{"compound": "Ga6N5P", "space_group": "#156", "system": "O at the N position (O_N) (site 3 of 5), 6.67% O doping", "method": "GGA-PBEsol", "near-Fermi-level density of states (DOS, window half-width ≈ 0.4 eV) [states/eV per atom]": 0.105}
{"compound": "(1 1 0)-oriented HfTiGe2Si2 surface", "space_group": "#22", "system": "8.6 Å slab", "method": "GGA-PBEsol", "vacuum work function [eV]": 4.15}
{"compound": "MgSiO3", "space_group": "C2/m", "system": "(100) surface, 15.5 Å film", "method": "rigid-ion Morse (force field)", "surface energy per unit area [J/m²]": 1.23}
{"compound": "ordered Na0.25Li0.75H", "space_group": "#221", "method": "r²SCAN", "remark": "doubtful", "hole effective mass (harmonic mean over directions) [m0]": 0.726}
{"compound": "(11-20)-oriented CoFe surface", "space_group": "#166", "system": "5.0 Å slab", "method": "GGA-PBEsol", "magnetization M [Bohr magnetons per atom]": 2.21}
{"compound": "ordered Sn0.875Si0.125", "space_group": "#156", "system": "neutral Sn vacancy (V_Sn) (site 6 of 7), 32-atom supercell, Si-rich conditions", "method": "PBE+D3", "remark": "doubtful", "formation enthalpy [eV]": 1.54}
{"compound": "(0 0 1)-oriented B20-type MnGe surface", "system": "4.7 Å slab", "method": "GGA-PBEsol", "magnetization M [Bohr magnetons per atom]": 1.22}
{"compound": "Hf2Zr3NbN6", "space_group": "#156", "system": "Ta at the Nb position (Ta_Nb), substituted fraction x = 1/4", "method": "GGA-PBEsol", "energy of substitution [eV]": 0.02}
{"compound": "(0 1 0)-oriented SnPb2Mg3Se6 surface", "space_group": "#12", "system": "12.4 Å slab", "method": "GGA-PBE", "surface energy per unit area [J/m²]": 0.36}
{"compound": "ordered Sc0.5In0.5N", "space_group": "#31", "system": "neutral Sc vacancy (V_Sc), simulation box of 32 atoms", "method": "HSEsol", "remark": "doubtful", "computed width of the largest electronic gap close to E_F [eV]": 0.745}
{"compound": "Bi2O2Se", "space_group": "#139", "system": "neutral O vacancy (V_O), simulation box of 25 atoms", "method": "PBE0", "remark": "doubtful", "computed width of the largest electronic gap close to E_F [eV]": 1.711}
{"compound": "In2Ga2PAs2Sb", "space_group": "Pmm2", "method": "GGA-PBEsol", "crystallographic density D_x [g/cm^3]": 5.343, "avg. NN distance r_NN [Å]": 2.503, "length of lattice vector a [Å]": 4.188, "b-axis lattice constant [Å]": 8.393, "unit-cell parameter c [Å]": 5.939, "mean In–neighbor distance (4 nearest neighbors) [Å]": 2.638}